crystal  symmetry  system  functional  result
trigonal molybdenum phosphide  P3m1  W dopant on a Mo site, +1.2% biaxial strain in the (0001) plane, 1/18 doping  GGA-PBEsol  unit cell dimension a 3.248 Å; c-axis lattice parameter 3.151 Å; average nearest-neighbor distance at the 6-coordinate dopant site 2.452 Å; relative change in volume per atom 0.037 %
orthorhombic NbWGe2Si2  Amm2  -  GGA-PBE  unit cell dimension a 4.688 Å; length of lattice vector b 4.690 Å; c-axis lattice parameter 8.218 Å; density ρ 8.789 g cm⁻³; average distance from each atom to its closest neighbor 2.693 Å; closest atom–atom distance 2.690 Å
trigonal Si3As4  P31c  Ga dopant on a Si site (site 2 of 2), 1-in-12 replacement  GGA-PBEsol  unit cell dimension a 10.14 Å; c-axis lattice parameter 7.158 Å; average nearest-neighbor distance at the 4-coordinate dopant site 2.466 Å; relative change in volume per atom 0.388 %
orthorhombic VCrAs2  Pmc21  -  r²SCAN  unit cell dimension a 3.306 Å; length of lattice vector b 6.151 Å; c-axis lattice parameter 5.712 Å